DFT results

When the reaction Al(iPr-amd)(C2H5)2* → Al(iPr-amd)(C2H5)* + C2H5* on Al/Co-terminated CoAl(110) (iPr-amd: N,N'-diisopropylacetamidinate) is calculated with harmonic transition-state theory on optB88-vdW//rev-vdW-DF2 (remark: the same calculation in rev-vdW-DF2 missed its lab check on barriers; the saddle has no imaginary mode on a rigid slab), the log10 of the forward rate constant in s⁻¹ at 200 °C is 7.7, the log10 of the forward rate constant in s⁻¹ at 300 °C is 8.4, the log10 of the forward rate constant in s⁻¹ at 400 °C is 8.8, the lg(k_rev/s⁻¹) at 300 °C, site-normalised, unit coverages is 0.9 and the log10 of the reactive uptake coefficient per gas-surface collision at T = 300 °C is -0.4. We ran r²SCAN with HSE06 band edges on a Pt-on-Cu substitution (Pt(Cu)) in copper(I) oxide in Pn-3m (remark: not converged with the cell's size; such peaks were too low in GaN) and found that its E_em (radiative e⁻ capture, initial charge +1) is 1.29 eV. When hexafluoroacetylacetone (enol) adsorbed on β-Si3N4(0001) with 6.0 NH2 and 6.0 NH per nm² (coverage 0.67 per nm², reacted: split into C5HO2F6 (unbound) and H (on N), 1 O-H bond opened) is calculated with r²SCAN+rVV10 (remark: not checked against measurements; other products may be lower), the reactive chemisorption energy, gas-phase reference (negative = exothermic) is -1.30 eV. When the O vacancy (V(O)) in IGZO in P2/m (0 charge state, Ga and Zn arranged in ordered rows, O site with distances O–Ga 1.88–2.15 Å (×2) and O–Zn 1.97 Å (×2)) is calculated with r²SCAN (remark: the vacancy's electrons may be shared out unevenly), the q_Bader(O) averaged over 2 atoms 3.0 Å from the defect center is -1.28 e, the q_Bader(O) averaged over 2 atoms 3.1 Å from the defect center is -1.30 e, the q_Bader(O) averaged over 2 atoms 3.2 Å from the defect center is -1.30 e, the Bader charge of one O atom 3.3 Å from the defect center is -1.30 e, the Bader charge of one O atom 3.4 Å from the defect center is -1.30 e and the Bader charge of one O atom 4.3 Å from the defect center is -1.31 e. We ran PBE0-D3(BJ)//ωB97X-D3(BJ) on the gas-phase dissociative electron attachment e⁻ + PbH → Pb⁻ + H (remark: not checked against measurements) and found that its thermochemical threshold at 0 K is 1.35 eV. When the reaction O-H* + hexyne → O-(hexyne·H)* (hexyne = 3-hexyne) on amorphous HfO2 with 6.7 OH per nm² (1.19 nm² cell, gas at 10 Pa) is calculated with transition-state theory on optB88-vdW//r²SCAN+rVV10 (remark: r2SCAN+rVV10 missed its lab check on sticking probabilities; a lower path may exist; one patch of a glass that a learned potential made), the log10 of the net turnover frequency in s⁻¹ at 150 °C, neglecting competing reactions is -10.8, the log10 of the net turnover frequency in s⁻¹ at 250 °C, neglecting competing reactions is -9.1, the log10 of the net turnover frequency in s⁻¹ at 350 °C, neglecting competing reactions is -7.9 and the log10 of the net turnover frequency in s⁻¹ at 450 °C, neglecting competing reactions is -7.1. We ran r²SCAN-D4//ωB97X-D3(BJ) on the gas-phase dissociative ionization e⁻ + GeBrI3 → GeI3 + Br⁺ + 2 e⁻ (remark: not checked against measurements) and found that its thermochemical threshold at 0 K is 14.65 eV. When free-standing rs-GaN(100) (bulk space group Fm-3m, thickness of 9 cation layers) (clean slab) is calculated with one-shot HSE06 on r²SCAN+rVV10 orbitals and geometries (remark: not checked against measurements), the surface energy per unit area (mean of both faces) is 1.02 J m-2, the total energy with respect to the bulk wurtzite structure (space group P63mc) is 1098.0 meV per cation and the energy of the crystal that it was cut from relative to the bulk wurtzite (P63mc) phase is 971.7 meV per cation.